formula  system  theory  result
transition state for the gas-phase ligand-exchange reaction Sn(CH₃)₄ + Si₂H₆ → SnH(CH₃)₃ + CH₃SiH₂SiH₃  singlet path  ωB97X-D3(BJ)  length of the breaking Sn–C bond 2.40 Å; breaking-bond Sn-C MBO 0.45; length of the breaking Si–H bond 1.62 Å; breaking-bond Si-H MBO 0.55; r_Sn–H (forming bond) 2.09 Å; Mayer's bond order for the nascent tin-hydrogen bond 0.28
transition state for the gas-phase protolysis reaction Sn(CH₃)I₃ + HI → SnI₄ + CH₄  singlet path  ωB97X-D3(BJ)  length of the breaking Sn–C bond 2.29 Å; breaking-bond Sn-C MBO 0.71; length of the breaking H–I bond 1.95 Å; breaking-bond H-I MBO 0.48; r_Sn–I (forming bond) 3.15 Å; Mayer's bond order for the nascent tin-iodine bond 0.44